DFT results

BaO5PbSr2 (space group P-42m) by DFT-PBEsol => formation energy -2.08 eV per atom